{"compound": "tetragonal (P42/nmc) Hf0.5Zr0.5O2 with La on 3.12% of the cation sites, Gd on 3.12% of the cation sites and compensating vacancies on 1.56% of the O sites", "system": "stress-free, one quasi-random Hf15Zr15LaGdO63 cell", "method": "r2SCAN+rVV10", "remark": "the tetragonal cell is distorted, and is tetragonal only on average", "effective coordination number of La": 7.6, "mean bond distance of La to its bonded neighbours [angstrom]": 2.467, "effective coordination number of Hf": 6.5, "mean bond distance of Hf to its bonded neighbours [angstrom]": 2.128, "effective coordination number of Zr": 6.7, "mean bond distance of Zr to its bonded neighbours [angstrom]": 2.153}
{"compound": "Ge (Fd-3m) with Tl on 1.56% of the Ge sites (6.8×10²⁰ cm⁻³)", "system": "periodic array of neutral dopants, at the undoped r2SCAN lattice, no spin-orbit coupling, conduction band edge taken at L", "method": "TASK on r2SCAN geometries", "remark": "not checked against measurements", "ΔE of the lowest split CBM level (doped minus undoped) [eV]": 0.030, "lowest-sublevel spectral weight of the split conduction band minimum (CBM) [%]": 73, "energy of the second-lowest split conduction-band-edge level in the doped crystal relative to the undoped edge [eV]": 0.192, "spectral weight of the second-lowest level of the split conduction band edge [%]": 18}
{"compound": "Hf-Pt-Ga compound HfPtGa", "space_group": "P6̄2c", "system": "r2SCAN structure", "method": "HSE06", "Fermi velocity averaged over the Fermi surface [×10⁵ m/s]": 3.04}
{"compound": "titanium aluminide", "space_group": "P4/mmm", "system": "fluorine in an interstitial position, under 1 bar of F2, if no compound forms", "method": "PBEsol on rescaled r2SCAN geometries", "remark": "not checked against measurements; run without spin, though r2SCAN would give the crystal moments; beyond the dilute limit, so only a formal value", "log₁₀ solubility of F (F/host atomic ratio) at 100 °C": 20.9, "log₁₀ solubility of F (F/host atomic ratio) at 400 °C": 9.6, "log₁₀ solubility of F (F/host atomic ratio) at 800 °C": 4.5}